Calculated properties

Within HSE, antiperovskite Dy3AlC is found to have an intrinsic carrier concentration at 600 K of 1.5e+20 per cm³.
Sr3GeO in Pnma was studied in HSE06+SOC, where its intrinsic carrier concentration at 300 K equals 5.8e+12 per cm³.
Within r2SCAN+SOC, Sr3Ag2Sc2O5S2 in I4/mmm is found to have an intrinsic carrier concentration at 900 K of 1.2e+15 per cm³.
Within r2SCAN+SOC, As2TeSe2 in C2/m, no. 12 (remark: The undoped crystal's own electrons and holes change the coefficient by 10 μV/K or more up to 10¹⁸ per cm³ at 600 K and up to 10¹⁹ at 900 K, and the second set's often at heavier doping and lower temperature too. Those values, of which some even have their sign reversed, hang on the gap, and on giving electrons and holes the same relaxation time. r2SCAN usually makes a gap too narrow. HSE06 gives these bands a gap of 0.91 eV) is found to have an intrinsic carrier concentration at 300 K of 3.7e+13 per cm³.
Within HSE06+SOC, CuAl3As2Se2 in P-4m2, no. 115 is found to have an intrinsic carrier concentration at 900 K of 5e+14 per cm³.
BaAgNbS4 in P2_1/m, no. 11 was studied in r2SCAN+SOC, where its intrinsic carrier concentration at 900 K equals 3.1e+15 per cm³.
Within r2SCAN+SOC, Li2UO4 in Pnma, no. 62 is found to have an intrinsic carrier concentration at 900 K of 1.9e+16 per cm³.
Within r2SCAN+SOC, GeSi2S6 in C2/c, no. 15 is found to have an intrinsic carrier concentration at 900 K of 4.4e+14 per cm³.
Ca4SbPO in I4mm, no. 107 was studied in r2SCAN+SOC, where its intrinsic carrier concentration at 600 K equals 3.7e+13 per cm³.
Within r2SCAN+SOC, příbramite (CuSbSe2) (remark: The undoped crystal's own electrons and holes change the coefficient by 10 μV/K or more up to 10¹⁸ per cm³ at 600 K and up to 10²⁰ at 900 K, and the second set's often at heavier doping and lower temperature too. Those values, of which some even have their sign reversed, hang on the gap, and on giving electrons and holes the same relaxation time. r2SCAN usually makes a gap too narrow) is found to have an intrinsic carrier concentration at 300 K of 1.3e+14 per cm³.
Within r2SCAN+SOC, PtSi3P2 in P1, no. 1 (remark: The undoped crystal's own electrons and holes change the coefficient by 10 μV/K or more up to 10¹⁹ per cm³ at 900 K, and the second set's often at heavier doping and lower temperature too. Those values hang on the gap, and on giving electrons and holes the same relaxation time. r2SCAN usually makes a gap too narrow. HSE06 gives these bands a gap of 1.00 eV) is found to have an intrinsic carrier concentration at 300 K of 1.3e+13 per cm³.
Cu2HgGeSe2S2 in Fmm2 was studied in HSE06+SOC, where its intrinsic carrier concentration at 600 K equals 7e+15 per cm³.
AsS2 in P2_1, no. 4 was studied in HSE06+SOC, where its intrinsic carrier concentration at 900 K equals 3.7e+14 per cm³.
BaP4Te2 in Pnma, no. 62 was studied in r2SCAN+SOC (remark: The undoped crystal's own electrons and holes change the coefficient by 10 μV/K or more up to 10¹⁸ per cm³ at 900 K, and the second set's often at heavier doping and lower temperature too. Those values hang on the gap, and on giving electrons and holes the same relaxation time. r2SCAN usually makes a gap too narrow. HSE06 gives these bands a gap of 1.64 eV), where its intrinsic carrier concentration at 600 K equals 5.5e+14 per cm³.
Within r2SCAN+SOC, MoS2 in P6_3/mmc, no. 194 is found to have an intrinsic carrier concentration at 600 K of 4.6e+14 per cm³.
PtP2O7 in P2_1/c, no. 14 was studied in r2SCAN+SOC, where its intrinsic carrier concentration at 900 K equals 1.7e+15 per cm³.